Calculated properties

According to RPBE//rev-vdW-DF2, the reaction Ru(acac)3* + H* → Ru(acac)2* + Hacac* on Ru(0001) precovered with 7.5 H per nm² (1.59 nm² cell, Hacac: acetylacetone (enol), acac: acetylacetonate) (remark: the barrier may be too low, as DFT didn't follow the whole path; DFT didn't follow the whole path) has an activation barrier from the separately adsorbed reactants of 1.65 eV. At the RPBE//rev-vdW-DF2 level, CH₃C(O)₂CHC(CH₃)O* + O* → CH₃C(O)₂CHC(CH₂)O* + OH* on Mo(111) shows an activation barrier from the separately adsorbed reactants of 0.47 eV. According to rev-vdW-DF2, the reaction Rh(Me-amd)* + O* → Rh(CH3NC(CH3)NCH2)* + OH* on Rh(111) (Me-amd: N,N'-dimethylacetamidinate) (remark: this method missed its lab check) has an activation barrier from the separately adsorbed reactants of 1.03 eV. According to optB88-vdW//rev-vdW-DF2, the reaction CH3CH(CH3)NC(CH3)NC(CH2)CH2* + O* → CH3CH(CH2)NC(CH3)NC(CH2)CH2* + OH* on Cu(111) (remark: the same calculation in rev-vdW-DF2 missed its lab check) has an activation barrier from the separately adsorbed reactants of 1.24 eV. According to r2SCAN+rVV10//rev-vdW-DF2, the Ir(211) surface reaction step IrF₆(s) + BH₂(s) → IrF₅(s) + BH₂F(s), with (s) denoting an adsorbed surface species (remark: the same calculation in rev-vdW-DF2 missed its lab check; DFT didn't follow the whole path; further bonds break past the saddle) has an activation barrier from the separately adsorbed reactants of 0.51 eV. According to optB88-vdW//rev-vdW-DF2, the reaction NH₃* + F* → NH₂* + HF* on the Ni/Si-terminated NiSi(111) surface (remark: the same calculation in rev-vdW-DF2 missed its lab check; the top lies below the separated reactants or products) has an activation barrier from the separately adsorbed reactants of 1.43 eV.